formula & space group & system & functional & remark & result \\
\hline
silver tetrachloroaurate & C2/m & ε_[001] = +4.5%, uniaxial & PBEsol+D3(BJ) & - & calculated min. direct gap 0.818 eV \\
Y$_2$MnZrS$_6$ & R3 & +1.6% equibiaxial strain in (10$\bar{1}$0) & PET-OMat-S (machine-learned potential) & - & strain energy per atom 3.017 meV atom⁻¹; average in-plane stress (tensile positive) 1.325 GPa \\
CH3N3O2Se & P-1 & - & HISS & doubtful & direction-averaged hole mass m$_h$ (harmonic mean) 3.608 m_e \\
ScFe2Ga4 & I4/mmm & - & MACE-MPA-0 (machine-learned potential) & - & volume per atom 14.7 Å3/atom \\
Ge$_4$SSe$_2$Te & P4mm & - & r²SCAN & doubtful: the gap is so narrow that the bands may be inverted & electron effective mass m* 0.20 m_e \\
BeZn$_2$SeTe$_2$ & Imm2 & - & HSE & - & a-axis lattice constant 4.092 Å; lattice parameter b 12.39 Å; lattice parameter c 5.823 Å; density 5.332 g/cc; mean distance to the closest neighbouring atom 2.420 Å \\
delafossite PtCoO$_2$ & - & ε_[1$\bar{1}$00] = -1%, uniaxial & r²SCAN & - & volume per atom 10.2 Å3/atom \\
Ta$_3$Hf$_4$ & I4/mmm & - & MACE-MPA-0 (machine-learned potential) & - & volume per atom 20.5 Å3/atom \\